Compound; Space group; Case; Theory; Remark; Result
HfTiCu; P4/nmm; -0.75% biaxial strain in the (110) plane; r2SCAN; -; mean atomic volume 16.7 Å^3/atom
orthorhombic MgCdSe2; No. 38; -; PBEsol; -; electron effective mass 0.16 m_0
monoclinic CH3Cl; No. 14; -; rVV10; doubtful; direction-averaged hole mass mh (harmonic mean) 3.233 m_0
tetragonal IrGa4Al; No. 140; -3.6% equibiaxial strain in (001); HSE06; -; "DOS within ~0.4 eV of EF 0.319 states/eV per atom; strain-induced change in total energy 24.53 meV/atom; avg. in-plane stress (+ = tension) -6.454 GPa"
tetragonal Ni2CuGa; No. 123; using the Ni2CuSn cell parameters; r2SCAN; -; Debye temperature from elastic constants 345.5 K
rhombohedral Ti3NbC2N2; No. 166; 12 GPa; PBEsol; -; DOS within ~0.2 eV of EF 0.346 states/eV per atom
orthorhombic K2HgSnS2Te2; No. 42; -; r2SCAN; -; "volumetric mass density 3.959 g/cm³; average nearest-neighbor distance 2.701 Å; cell parameter a 8.444 Å; cell length b 9.109 Å; cell parameter along the c axis 15.64 Å; avg. NN distance at the K site (4 neighbors) 3.246 Å"
LaAlC; Cmcm; -; r2SCAN; -; "volumetric mass density 5.211 g/cm³; average nearest-neighbor distance 2.255 Å; cell parameter a 3.494 Å; cell length b 11.88 Å; cell parameter along the c axis 5.462 Å; avg. NN distance at the La site (4 neighbors) 2.679 Å"